According to MACE-MPA-0 (machine-learned potential), orthorhombic Cr₂Ru₃Rh₃Hg₄ in No. 47 has a heat of formation of 0.25 eV/atom. At the rMS-RPBEl level, Pb3HgTe4 in P4/mmm shows a cell volume per atom of 33.1 Å³/atom. At the PET-OMat-S (machine-learned potential) level, rhombohedral Ca₄ZnSn₂ in No. 166 (remark: without LO-TO splitting) shows a maximum zone-center phonon frequency (no LO-TO splitting) of 170 cm^-1. At the MS0 level, Mo2GaC MAX phase in P63/mmc shows a mean density of states in a window of roughly ±0.2 eV centred on E_F of 0.528 states/eV per atom. According to DFT (PBEsol), Rh2FeSe6 in C2/m (remark: doubtful: the average over energy may be far from the value at the Fermi level itself, and can even change the other way) has a mean density of states in a window of roughly ±0.2 eV centred on E_F of 0.358 states/eV per atom. At the HSE12s level, monoclinic Au₄Ag₂Cd₃ in No. 12 (-0.8% isotropic strain within the (010) plane) shows a mean density of states in a window of roughly ±0.2 eV centred on E_F of 0.245 states/eV per atom, a strain energy E_s of 1.105 meV/atom and a direction-averaged in-plane stress σ_ip (positive for tension) of -1.375 GPa. At the DFT (PBEsol) level, AgAlS2 in P3m1 (+3% shear strain between [1-100] and [0001]) (remark: doubtful) shows an electron effective mass of 0.37 m₀. According to HSE06 hybrid DFT, monoclinic La₂ScAlO₆ in No. 12 has a ⟨d_NN⟩ (La site, 5-fold coordination) of 2.486 angstrom.